{"formula": "AcOCl", "sg": "P4/nmm", "xc": "DFT (r2SCAN)", "mean electronic relative permittivity": 3.770, "long-wavelength refractive index (mean over directions)": 1.942, "birefringence (extraordinary less ordinary index)": -0.036}